Calculated properties

When Mg2Pt9Bi (space group P4/mmm) is calculated with r²SCAN, the second-order elastic constant C11 is 278 GPa, the second-order elastic constant C12 is 167 GPa, the second-order elastic constant C13 is 158 GPa, the second-order elastic constant C33 is 266 GPa, the second-order elastic constant C44 is 65.2 GPa and the second-order elastic constant C66 is 96.6 GPa.
When In5Ga2 (space group P-1) is calculated with r²SCAN, the second-order elastic constant C24 is -4.5 GPa, the second-order elastic constant C25 is 0.0 GPa, the second-order elastic constant C26 is 0.7 GPa, the second-order elastic constant C34 is -5.8 GPa, the second-order elastic constant C35 is 0.2 GPa and the second-order elastic constant C36 is -1.1 GPa.
We ran r2SCAN+rVV10 on MgIn3Bi (space group P-1) and found that its second-order elastic constant C44 is 10.1 GPa, its second-order elastic constant C55 is 15.6 GPa, its second-order elastic constant C66 is 10.7 GPa, its second-order elastic constant C14 is 2.4 GPa, its second-order elastic constant C15 is -0.8 GPa and its second-order elastic constant C16 is 1.2 GPa.
We ran r²SCAN on SrCuGa2Si (space group Imm2) and found that its second-order elastic constant C44 is 45.8 GPa, its second-order elastic constant C55 is 57.6 GPa and its second-order elastic constant C66 is 43.3 GPa.
We ran r²SCAN on bismutocolumbite (BiNbO4) and found that its second-order elastic constant C11 is 167 GPa, its second-order elastic constant C12 is 38.3 GPa, its second-order elastic constant C13 is 59.4 GPa, its second-order elastic constant C22 is 161 GPa, its second-order elastic constant C23 is 64.7 GPa and its second-order elastic constant C33 is 142 GPa.
When Hf2ZrCo2Pd2As4 (space group Pm) is calculated with r²SCAN, the second-order elastic constant C44 is 65.3 GPa, the second-order elastic constant C55 is 56.7 GPa, the second-order elastic constant C66 is 67.7 GPa, the second-order elastic constant C15 is -5.3 GPa, the second-order elastic constant C25 is 3.5 GPa and the second-order elastic constant C35 is -12.5 GPa.
When Cu2GeSe2S (space group Cmc21) is calculated with r²SCAN, the second-order elastic constant C11 is 120 GPa, the second-order elastic constant C12 is 53.5 GPa, the second-order elastic constant C13 is 38.6 GPa, the second-order elastic constant C22 is 119 GPa, the second-order elastic constant C23 is 38.7 GPa and the second-order elastic constant C33 is 139 GPa.
When Sr2Pt3ZnAl4 (space group P-4m2) is calculated with r²SCAN, the second-order elastic constant C11 is 131 GPa, the second-order elastic constant C12 is 62.3 GPa, the second-order elastic constant C13 is 86.8 GPa, the second-order elastic constant C33 is 125 GPa, the second-order elastic constant C44 is 27.3 GPa and the second-order elastic constant C66 is 19.6 GPa.
When Y4PdPt3 (space group Pm) is calculated with r²SCAN, the second-order elastic constant C11 is 155 GPa, the second-order elastic constant C12 is 102 GPa, the second-order elastic constant C13 is 73.3 GPa, the second-order elastic constant C22 is 150 GPa, the second-order elastic constant C23 is 91.8 GPa and the second-order elastic constant C33 is 124 GPa.
When Ti3IrS6 (space group R-3) is calculated with r²SCAN, the second-order elastic constant C11 is 175 GPa, the second-order elastic constant C12 is 48.3 GPa, the second-order elastic constant C13 is 59.3 GPa, the second-order elastic constant C33 is 179 GPa, the second-order elastic constant C44 is 73.6 GPa and the second-order elastic constant C14 is -2.4 GPa.
We ran r²SCAN on Sc2ZrNiAg2Al3 (space group Amm2) and found that its second-order elastic constant C44 is 41.8 GPa, its second-order elastic constant C55 is 76.0 GPa and its second-order elastic constant C66 is 76.7 GPa.
When SrBi2 (space group P2_1/m) is calculated with r2SCAN+rVV10, the second-order elastic constant C11 is 58.7 GPa, the second-order elastic constant C12 is 28.9 GPa, the second-order elastic constant C13 is 14.3 GPa, the second-order elastic constant C22 is 60.2 GPa, the second-order elastic constant C23 is 22.3 GPa and the second-order elastic constant C33 is 49.2 GPa.